NaCd2Zn2P3 in R-3m | DFT (r2SCAN) | mean Bader effective charge Q_B of Na: 0.85 e | mean Bader effective charge Q_B of Cd: 0.66 e | mean Bader effective charge Q_B of Zn: 0.57 e | mean Bader effective charge Q_B of P: -1.10 e
GdScH2Cl4 in P-6m2 | r2SCAN+rVV10 | mean Bader effective charge Q_B of Gd: 1.93 e | mean Bader effective charge Q_B of Sc: 1.94 e | mean Bader effective charge Q_B of H: -0.57 e | mean Bader effective charge Q_B of Cl: -0.68 e
ScSI in Pmmn | r2SCAN+rVV10 | mean Bader effective charge Q_B of Sc: 1.85 e | mean Bader effective charge Q_B of S: -1.26 e | mean Bader effective charge Q_B of I: -0.59 e
Ti2Co2CuAl5 in P4/mbm | DFT (r2SCAN) | mean Bader effective charge Q_B of Ti: 1.31 e | mean Bader effective charge Q_B of Co: -3.34 e | mean Bader effective charge Q_B of Cu: -0.73 e | mean Bader effective charge Q_B of Al: 0.96 e